Computed values

r2SCANh run on monoclinic Mn1 O10 V4 in C2 finished: calculated smallest direct gap = 1.40 eV, volumetric mass density = 4.62 g/cm3, energy above the convex hull of competing phases = 25 meV atom⁻¹
r2SCAN run on orthorhombic Cd1 Ga4 N4 O1 in Imm2, nonmagnetic calculation finished: calculated smallest direct gap = 1.44 eV
r2SCAN run on rhombohedral Cd3 Cu9 Ge1 Sb3 Se13 in R3 finished: calculated smallest direct gap = 1.11 eV
HSE06 run on VBO4 in P-43n finished: calculated smallest direct gap = 4.45 eV
HSE06 run on trigonal Ge1 Li1 S1 in P-3m1 finished: calculated smallest direct gap = 0.41 eV
HSE06 run on rhombohedral Mg1 O6 Sr2 Te1 in R-3m finished: calculated smallest direct gap = 5.02 eV
r2SCAN run on monoclinic Ca2 Cs1 Mo2 O12 Rb2 V1 in C2/c finished: calculated smallest direct gap = 3.79 eV
HSE06 run on monoclinic Ca2 O8 Pd1 V2 in P2_1/c finished: calculated smallest direct gap = 3.62 eV, calculated Eg (with SOC) = 3.48 eV
r2SCANh run on ZnAlON in Pna21 finished: calculated smallest direct gap = 3.29 eV, volumetric mass density = 4.60 g/cm3, energy above the convex hull of competing phases = 19 meV atom⁻¹
HSE06 run on orthorhombic ZnSiAs2 (zinc silicon arsenide) in Pna2_1 finished: calculated smallest direct gap = 1.87 eV, volumetric mass density = 4.65 g/cm3 [lab value: ZnSiAs2 (I-42d): smallest direct gap 2.12 eV (300 K, reflectance spectra); ZnSiAs2 (chalcopyrite, I-42d): density 4.7 g/cm³]
HSE06 run on hexagonal In2Se3 (indium(III) selenide) in P6_3mc finished: calculated smallest direct gap = 1.12 eV, calculated Eg (with SOC) = 0.63 eV [lab value: In2Se3 (phase not stated): smallest direct gap 1.42 eV (direct); In2Se3 (α): band gap 1.35 eV]
HSE06 run on orthorhombic Al1 In1 O4 Zn1 in Cmcm finished: calculated smallest direct gap = 3.53 eV, calculated Eg (with SOC) = 3.35 eV, volumetric mass density = 5.59 g/cm3, energy above the convex hull of competing phases = 94 meV atom⁻¹
HSE06 run on orthorhombic Cd1 Ga1 In1 P4 Sn1 in P222 finished: calculated smallest direct gap = 1.11 eV
r2SCAN+U run on rhombohedral Ca1 Ni1 O2 in R-3m finished: calculated smallest direct gap = 4.02 eV
HSE06 run on tetragonal Al2 Be1 Ca1 Gd2 O12 Si2 in I4_1/acd finished: calculated smallest direct gap = 5.35 eV, calculated Eg (with SOC) = 5.31 eV
HSE06 run on RuSiSe in Pmn21 finished: calculated smallest direct gap = 1.53 eV, calculated Eg (with SOC) = 1.07 eV